DFT results

compound  symmetry  system  functional  remark  result
monoclinic hafnium oxide  -  Ti_i, net spin 1 μB at charge +3 and 0 μB at charge +2  HISS  the spin is unsure; a lower electronic state was found  mass-weighted lattice relaxation ΔQ between the +3 and +2 charge states 2.87 amu^½ Å; peak atomic displacement for the +3/+2 charge-state pair 0.17 Å
rhombohedral barium titanate  -  Fe_Ba  DFT-HSE06  the carriers may be the host's own; a charge may not be stable; a further charge may be stable; this method missed its lab check  lower limit of the stable charge states -2 e
pyrrole adsorbed on α-cristobalite SiO2(101) with 2.4 OSiMe3 and 2.4 OH per nm²  -  coverage 0.61 per nm², intact  ωB97M-V//r²SCAN+rVV10  not checked against measurements; one of several forms of this termination  adsorption energy, negative when adsorption is favourable -0.66 eV
one molecule of Cl2 on a suspended monolayer h-BN membrane lacking one nitrogen atom and the three atoms bonded to it (all 6 pore-rim atoms replaced by oxygen)  -  -  HSE06-D3(BJ) on r²SCAN+rVV10 geometries  r2SCAN+rVV10 missed its lab check on the few such cases measured  adsorption energy at the physisorption minimum (negative for binding) -0.249 eV; relative energy ΔE at the minimum within the pore (free-gas reference) 1.29 eV
trigonal Al3Pt2  P-3m1  off-center substitutional O at the Pt site  PBEsol + defect scattering theory  not checked against measurements  Δρ0,avg/c in the dilute limit 25.9 μΩ cm per at.%
amorphous In-Ga-Zn oxide (In:Ga:Zn = 4:1:1)  -  In atom (bonded to 5 O; to 6 O without the defect; 2.61 Å from the defect) at interstitial H (charge +1; as a hydroxyl; nearest metals Zn at 2.3 Å, In at 2.6 Å, Ga at 2.7 Å, In at 2.7 Å and In at 2.9 Å)  DFT-r2SCAN  not checked against measurements; a learned potential made the glass; includes a lasting rearrangement of the glass; without the cell's charged background, about 0.2 eV higher per unit of positive charge; with the core hole its sign may differ  ΔEB(In 1s, initial state) with respect to the pristine-film In average 0.39 eV; initial-state indium 1s core-electron binding energy minus that of the same atom without the defect 0.37 eV
clean TiN(100)  -  F atom (bonded to Mo, and to Ti of the surface; one of 4 alike) of intact adsorbed MoF6, coverage 0.86 per nm²  r²SCAN ΔSCF on r²SCAN+rVV10 geometries  not checked against measurements  ΔBE(F 1s) vs. F bonded to Mo in MoF6(g) (adsorbate-free surface work function Φ added) -6.02 eV; initial-state contribution to the fluorine 1s chemical shift from fluorine bonded to molybdenum in MoF6 vapour, corrected by adding the adsorbate-free substrate's work function -3.63 eV; final-state contribution to the F 1s core-level shift relative to F bonded to Mo in gas-phase MoF6, with the work function of the adsorbate-free surface added -2.39 eV
hexagonal SnCu3  P6_3/mmc  -  PBEsol + Boltzmann transport  the same calculation in r2SCAN missed its lab check  phonon-limited electron mean free path at 295 K along the a axis, calculated as ρλ divided by the phonon-limited resistivity 13.4 nm; electron mean free path in the c direction at 295 K, as the ρλ product over the electron-phonon resistivity 15.9 nm; electron mean free path along [100], weighted by contribution to the current, at 295 K 14.0 nm; λe along c (current-weighted, T = 295 K) 16.9 nm
β-silicon nitride  -  S_N, charge -2, spin 1/2, on the N site with 3 Si at a mean 1.74 Å, about C1 symmetry, nucleus: Si with 3 N at 1.77 to 1.85 Å and 1 Si at 2.44 Å, 3.03 Å from the atom with the most spin  DD-PBE0 on HSE06 geometries  this charge is never the stable one  spin density integrated over the atom's Voronoi cell 0.082 electrons
reaction Al(iPr-amd)* → Al* + iPr-amd* on Al/Ni-terminated NiAl(110)  -  iPr-amd: N,N'-diisopropylacetamidinate  harmonic transition-state theory on optB88-vdW//rev-vdW-DF2  the same calculation in rev-vdW-DF2 missed its lab check on barriers  log₁₀ of the forward rate constant kf (s⁻¹) at 200 °C -10.1; log₁₀ of the forward rate constant kf (s⁻¹) at 300 °C -6.4; log₁₀ of the forward rate constant kf (s⁻¹) at 400 °C -3.7; log10(k_rev/s⁻¹) at 300 °C, per site at unit coverages 5.7
cubic RuSi (ruthenium monosilicide)  Pm-3m  freestanding 0.42 nm (111) film, 5 atomic layers, both faces Si-terminated  PBEsol on rescaled r²SCAN geometries  not checked against measurements  E − E_bulk per atom (0 K, μ of excess atoms set to that of diamond-cubic Si) 0.610 eV/atom; excess energy normalized by nominal surface area (T = 0 K, extra atoms referred to diamond-phase Si) 1.66 J/m^2
gaseous [(InCl3)2]⁻  -  doublet, anion of: indium trichloride dimer  ωB97X-D3(BJ)  -  lowest net atomic charge on In from Hirshfeld population analysis 0.34 e; maximum Hirshfeld partial charge among the In atoms 0.51 e; lowest net atomic charge on Cl from Hirshfeld population analysis -0.38 e; maximum Hirshfeld partial charge among the Cl atoms -0.20 e; minimum In atomic spin population (Hirshfeld) 0.01; maximum Hirshfeld Nα − Nβ on one In atom 0.62
iPrOH adsorbed on amorphous Al2O3 with 7.2 F per nm²  -  coverage 0.90 per nm², intact  r²SCAN+rVV10  one small patch, and a learned potential made the glass; the surface is metastable, as it has a lower form  adsorbate net charge from Bader analysis 0.04 e; adsorbate-induced shift of the vacuum level -1.16 eV
HfZrO4  Cmmm  Gd on Zr's site  DFT-HSE06  a lower state may be missing; the host's gap may be too narrow; not checked against measurements; 4f levels left out  charge-state transition level (+/−) referenced to the VBM 0.34 eV; charge-state transition level (+/−) under the CBM 4.98 eV
Si0.5Ge0.5(100)-(2×1) with the dangling bond of every dimer atom saturated by one H  -  C atom (in C4H10Al; bonded to 2 H, C and Al; one of 2 alike) of reacted AlEt3 (split into C4H10Al (on Ge) and C2H5 (on Si)), coverage 0.82 per nm²  PBEsol ΔSCF on r²SCAN+rVV10 geometries  its lab check passed, but had no case like this; one random arrangement of the alloy; other products may be lower  carbon 1s ionisation energy referred to the adsorbate-free surface's vacuum level after calibration against a single measured line 288.51 eV
4H-silicon carbide  -  Va_C-Va_C, on the quasi-cubic site of C and the quasi-cubic site of C, net spin 0 μB at charge 0 and 1 μB at charge -1  DFT-r2SCAN  such values missed their lab check  FWHM at 0 K of the luminescence from hole capture by a centre of charge -1 0.35 eV